P3̅m1 HfS2 with Nb at 1.7×10²¹ cm⁻³ on 11.1% of Hf sites, layered bulk, neutral dopants in a periodic supercell, undoped r2SCAN+rVV10 lattice parameters, without SOC by r2SCAN on r2SCAN+rVV10 geometries (remark: not checked against measurements; its carriers are neither clearly free nor bound) => band centre of the minority-spin Nb d states in the conduction band above the VBM 1.67 eV, minority-spin Nb d conduction-band level bottom above the VBM 1.26 eV, top of the minority-spin Nb d-derived conduction-band states, measured from the valence band maximum 2.57 eV, filling of the minority-spin CB level with Nb d character 0.0 %, Nb site projection of the spin-minority Nb d-derived conduction-band state 43 %